Computed values

MACE-MPA-0 (machine-learned potential) gives Au2HgSiS3Te in Cm a lowest ω_opt(Γ) (< 0 if imaginary) of 15.68 1/cm.
r2SCAN+D3(BJ) gives Ca4AgAs (calcium silver arsenide) in P2/m a lowest ω_opt(Γ) (< 0 if imaginary) of 40.97 1/cm.
MACE-MPA-0+D3(BJ) (machine-learned potential) predicts that ordered Hg0.75Zn0.25Te in Amm2 has a lowest ω_opt(Γ) (< 0 if imaginary) of 15.42 1/cm.
HSE06 predicts that CaPtN (calcium platinum nitride) in P42/mmc has a lowest ω_opt(Γ) (< 0 if imaginary) of 61.79 1/cm.